{"formula": "SiO2(101) (α-cristobalite, 4.9 single silanols/nm²)", "case": "band of the O-H stretch of weakly hydrogen-bonded OH bonded to Si (the lower in wavenumber of 2 such; 2 modes per cell) at the reacting site before the step O-SiMe3* + Si2Cl6 → O-Si(SiCl3)Cl2* + SiMe3Cl (earlier: SiMe3(NMe2) binds at O-H and loses NMe2 as HNMe2; SiCl3 = trichlorosilyl), 1.6 nm² cell", "xc": "rev-vdW-DF2", "remark": "such values missed their lab check in r2SCAN+rVV10", "harmonic wavenumber (intensity-weighted mean) [cm-1]": 3537}